## tetragonal AlGa<sub>2</sub>Ni<sub>3</sub> in P4/mmm
MACE-MPA-0 (machine-learned potential) results
volume: 12.3 Å³ per atom

## orthorhombic NbPd<sub>2</sub> in Immm, at 2 GPa
DFT-LDA results
density of states within about 0.2 eV of the Fermi level: 0.584 states/eV per atom
mean Fermi velocity: 5.820 10⁵ m/s

## rhombohedral S, at 0.5 GPa
rVV10 results
lowest optical phonon at the zone centre (negative if imaginary): 103.8 cm⁻¹

## tetragonal P<sub>2</sub>SrZn<sub>2</sub> in I4/mmm
SOGGA11 results
remark: doubtful
mean electronic relative permittivity: 11.05
long-wavelength refractive index (mean over directions): 3.324